Simulation summary

| Crystal | Space group | Functional | States at the Fermi level [per eV per atom] |
|---|---|---|---|
| In3Pt2Sc3 | P-62m, #189 | r2SCAN | 0.56 |
| Cu2Ge3La2 | Cmcm, #63 | r2SCAN | 0.20 |
| face-centered cubic samarium | - | r2SCAN | 1.24 |
| BiMnPt5 | P4/mmm, #123 | r2SCAN | 0.45 |
| Al4NbSc | F-43m, #216 | r2SCAN | 0.065 |
| Au3Pd2Sr | P6/mmm, #191 | r2SCAN | 0.26 |
| Bi4PdPt | P4/mmm, #123 | r2SCAN+rVV10 | 0.33 |
| AsSnTe2Y4 | P2/m, #10 | r2SCAN+rVV10 | 0.26 |
| MnSbSe5Sr2 | Cmc21, #36 | r2SCAN+rVV10 | 0.36 |
| Pd2Ti2Zn | P4/mbm, #127 | r2SCAN | 0.52 |
| Mo2NiP3 | C2/m, #12 | r2SCAN | 0.46 |
| Ba3In2Pt | C2/c, #15 | r2SCAN | 0.69 |
| Ga12PdTb4 | Im-3m, #229 | r2SCAN | 0.19 |
| Au2Ca5 | C2/c, #15 | r2SCAN | 0.76 |
| BaZn2AlSn | I4mm | r2SCAN | 0.34 |
| B4MgTa | Immm, #71 | r2SCAN | 0.17 |